First-principles data

With r2SCAN ΔSCF on r2SCAN+rVV10 geometries, we obtain for a surface Mo atom (bonded to 2 O and 10 Mo, and to O and C of the adsorbate; 1.1 Å below the adsorbate-free surface's top heavy atom) beside reacted tricarbonyl(2,3-dimethylbutadiene)ruthenium (split into C8H10O2Ru (on Mo and O) and CO (on Mo)) on Mo(110)-(2×1)-O (θ = 1/2, 3-fold hollow sites) (coverage 0.89 per nm²) (remark: its lab check passed, but had no case like this; other products may be lower) a Mo 3d5/2 core-level binding energy (CLBE, Fermi-level reference, aligned to one measured peak) of 228.42 eV, a Mo 3d5/2 binding energy shift relative to the substrate peak of 0.52 eV, an initial-state component of the Mo 3d5/2 binding energy shift with respect to the substrate line of 0.62 eV and a final-state relaxation term in BE(Mo 3d5/2) − BE(substrate Mo 3d5/2) of -0.10 eV.